Calculated properties

Formula & System & Method & Remark & log10 of the reverse rate constant in s⁻¹ at 250 °C \\
\hline
monoclinic HfO$_2$(001) after amination to coverages of 3.8 nm⁻² bridging NH$_2$ and 3.8 nm⁻² bridging OH & reaction MoF6 → MoF5* + F*, 1.06 nm² cell, gas at 10 Pa & transition-state theory on r²SCAN+rVV10 & this method missed its lab check on sticking probabilities; other bonds change too; the slab has a lower form & 3.4 \\